Computed values

formula & symmetry & system & functional & remark & result \\
\hline
Ir & Fm$\bar{3}$m, no. 225 & uniaxial strain ε$_{zz}$, z ⊥ (111), ε$_{xx}$ = ε$_{yy}$ = ε$_{xy}$ = 0 & r²SCAN & - & stiffness of the softest long-wavelength acoustic mode at a tensile strain of 6% 130.5 GPa \\
pristine Ru(0001) & - & ordered monolayer of the thiol C8H18S (R-SH → RS* + ½ H2, R = octyl), coverage 4.54 molecules nm⁻², 2 per surface cell & r2SCAN+rVV10 on rev-vdW-DF2 geometries & not checked against measurements & energy of reaction per attached molecule starting from the unfunctionalised substrate and the gas (negative if downhill) -2.90 eV; work function Φ of the uncoated substrate 5.16 eV \\
beta-Ga$_{2}$O$_{3}$ & C2/m, no. 12 & vacancy-hydrogen pair (V$_{\mathrm{O}}$–H$_{\mathrm{i}}$), on O bonded to 3 Ga at 1.91 Å on average, magnetization 0 μB per cell at charge +3 and 1 μB per cell at charge +2, not the lowest-energy form at charge +3 & DD-r2SCAN & it has rearranged away from the named sites; one charge is never the lowest (negative U); the pair isn't bound at some charges; from an extrapolated curve; such values missed their lab check & Franck–Condon energy E$_{FC}$ in final charge state +2, from the ground-state geometry of initial charge state +3 1.95 eV \\
one Cr atom on free-standing graphene with a single C vacancy, at 2% biaxial tension & - & - & r2SCAN+rVV10 & not checked against measurements & barrier to cross the sheet from its landing position 2.63 eV \\
Mg–Ca pair (neutral atoms, isolated) & - & lowest-lying state found, measured from the free-atom dissociation limit & scalar-relativistic CCSD(T) & not checked against measurements; less sure, as one determinant describes the pair poorly & interaction energy at a separation of 2.8 Å 0.797 eV; interaction energy at a separation of 3 Å 0.432 eV \\
amorphous In$_{3}$GaZn$_{2}$O$_{8}$ capped with amorphous Al$_{2}$O$_{3}$ & - & O atom (bonded to 1 N at 1.54 Å and 2 Al at 1.79 to 1.80 Å; bonded to the added N; 4.3 Å into the amorphous Al2O3 from the interface) at an O vacancy with added N (charge +1; 5.2 Å into the amorphous Al2O3 from the interface) in a stack & r2SCAN ΔSCF on HSE06 geometries & atoms' shifts narrowly missed their lab check; one small model of the interface; includes a wider rearrangement of the stack & ΔBE (O 1s, same atom, with defect minus without) 1.57 eV \\
alpha-quartz SiO$_{2}$ & - & germanium-hydrogen pair (Ge$_{\mathrm{Si}}$–H$_{\mathrm{i}}$), charge 0, spin 1/2, about C1 symmetry, nucleus: Si with 4 O at 1.60 to 1.61 Å, 3.21 Å from the atom with the most spin & r2SCAN on HSE06 geometries & this charge is never the stable one & ∫(ρ↑ − ρ↓) dV over the atom's Voronoi cell 0.006 electrons \\
gaseous TiH3(SH) & - & name: trihydrido(sulfanyl)titanium & PBE0-D3(BJ)//ωB97X-D3(BJ) & not checked against measurements & vertical ionization energy 10.40 eV; adiabatic ionisation potential (AIP) for forming the rearranged cation 7.44 eV; vertical electron affinity (VEA) 1.46 eV; adiabatic electron affinity 1.93 eV; vertical photodetachment energy of the anion 2.16 eV \\
m-HfO$_{2}$ & - & hydrogen dopant on an oxygen site (H$_{\mathrm{O}}$), 3-fold O site, q = +1, 1e20 cm⁻³ defects, no phonon-carrier scattering, isotropic average & r2SCAN + T-matrix and Boltzmann transport & this method missed its lab check on dopants that give free carriers; the defect's scattering is probably a little low; the host's anharmonic force constants fit less well than usual & LTC at room temperature with a 20 nm boundary MFP 5.09 W m⁻¹ K⁻¹; LTC at room temperature with a 100 nm boundary MFP 7.82 W m⁻¹ K⁻¹; LTC at room temperature with a 1000 nm boundary MFP 10.8 W m⁻¹ K⁻¹ \\
one Rh atom on free-standing pristine monolayer 1T-HfS2 & - & - & RPBE on r2SCAN+rVV10 geometries & the same calculation in r2SCAN+rVV10 missed its lab check & E$_{bind}$ at the most favourable binding site, free-atom reference, positive when bound 3.62 eV; ΔE$_{TS}$ for atom permeation, referenced to the gas-phase atom -1.21 eV \\
amorphous In-Ga-Zn-O (In:Ga:Zn = 1:2:1) & - & O atom (bonded to 3 In and 1 Zn; 2.90 Å from the defect) at an O vacancy holding one H (charge +1; as H on metal; the missing O was bonded to 3 In and 1 Ga; nearest metals In at 1.9 Å, In at 2.5 Å, In at 2.6 Å, Ga at 2.7 Å and Zn at 3.0 Å) & LAK on r2SCAN geometries & such values missed their lab check; a learned potential made the glass; includes a lasting rearrangement of the glass & nuclear quadrupole coupling constant C_Q of ¹⁷O 2.55 MHz \\
reaction NHCl(g) + e⁻ → NCl⁺(g) + H(g) + 2e⁻ & - & - & B2GP-PLYP-D3(BJ)//ωB97X-D3(BJ) & not checked against measurements & thermochemical onset at 0 K 14.07 eV \\
Al$_{2}$O$_{3}$/Si(001) interface & - & Si dangling bond (backed by three Si) (charge -1; 0.2 Å into the Si from the interface; nearest its centre are Si at 0.0 Å, Si at 2.4 Å and Si at 2.4 Å) in a stack & PBEsol on HSE06 geometries & atoms' shifts narrowly missed their lab check; one small model of the interface & defect-induced Si 2p BE shift without final-state effects (mean of 2 atoms 4.0 Å from the defect center) -0.34 eV; initial-state O 1s BE with the defect minus that without it, for one atom 4.0 Å from the defect center -0.22 eV; initial-state O 1s BE with the defect minus that without it, for one atom 4.1 Å from the defect center -0.32 eV; defect-induced Si 2p BE shift without final-state effects (mean of 2 atoms 4.2 Å from the defect center) -0.29 eV; initial-state O 1s BE with the defect minus that without it, for one atom 4.3 Å from the defect center -0.30 eV; initial-state Al 2p BE with the defect minus that without it, for one atom 4.3 Å from the defect center -0.20 eV \\
gas-phase reaction Si5H12 → Si(SiH3)3 + SiH3 & - & - & PBE0-D3(BJ) & - & Si-Si distance to the leaving ligand in the reactant 2.336 Å; total WMBO to the leaving ligand 0.99; k$_{rel}$ (relaxed force constant) of the bond undergoing dissociation 163 N/m; Q$_{Bader}$(L), L = leaving ligand, reactant geometry 0.00 e; vertical electronic dissociation energy (unrelaxed fragments) 311 kJ mol⁻¹ \\
zinc-blende SiGe & F-43m & interstitial Cu, an ordered alloy, charge +1, atom: Ge with 4 Si at 2.40 to 2.44 Å and 1 Cu at 2.80 Å, 2.8 Å from the defect & HSE06 ΔSCF on r2SCAN geometries & such values missed their lab check; one k-point can split like atoms by about 0.3 eV & Ge 2p binding energy shift with respect to the pristine bulk 0.37 eV \\
4H-SiC(0001):H (one H on every first-layer Si) & - & Ru atom (in H3O4Ru; bonded to 4 O, and to 2 Si and C of the surface) of reacted RuO4 (split into ORu (on C and Si) and 3 × OH (with H from the slab, on Si)), surface concentration Γ = 1.02 nm⁻² & PBEsol ΔSCF on r2SCAN+rVV10 geometries & its lab check passed, but had no case like this; its calibration, in a metal, may not carry over; other products may be lower; less sure for a transition metal in a compound & binding energy E$_{b}$ of the ruthenium 3d5/2 level with respect to the vacuum level of the surface without adsorbates (calibrated to one measured line) 285.69 eV \\